With HSE, we obtain for neutral antisite Y on the Fe sublattice in Y2Fe2CSi2 (C2/m) (28-atom cell) a density of states within about 0.4 eV of the Fermi level of 0.333 states/eV per atom.
With r2SCAN-L, we obtain for LaFeAl11 (P-1) a density of states within about 0.4 eV of the Fermi level of 0.461 states/eV per atom.
Calculations on Ni5AuAgIn5 (Cm) with GGA-PBEsol yield a density of states within about 0.4 eV of the Fermi level of 0.499 states/eV per atom.
With r2SCAN+rVV10, we obtain for Fe at the Au position in NbAu2 (P6/mmm) (1 in 18) a density of states within about 0.4 eV of the Fermi level of 0.416 states/eV per atom, a spin polarisation near the Fermi level of -25.22 % and a largest spin moment on one atom of 2.990 μB.
Calculations on a neutral interstitial C atom in CuSn2SeS3 (R-3m) (28-atom cell) with MGGAC yield a density of states within about 0.4 eV of the Fermi level of 0.175 states/eV per atom.
With r²SCAN, we obtain for a neutral Ga vacancy defect (next to 3 P and 1 Sb) in In4Ga2P3Sb3 (P1) (36-atom cell) a density of states within about 0.4 eV of the Fermi level of 0.123 states/eV per atom.
Calculations on a neutral Al vacancy (next to 8 Al, 1 Nb and 3 Ti) in TiNbWAl9 (Cm) (36-atom cell) with GGA-PBEsol yield a density of states within about 0.4 eV of the Fermi level of 0.348 states/eV per atom.
With r2SCAN+D3(BJ)-ATM, we obtain for a neutral Ca vacancy defect (site 2 of 2) in SrCa2YPt (P4/mmm) (30-atom cell) a density of states within about 0.4 eV of the Fermi level of 0.830 states/eV per atom.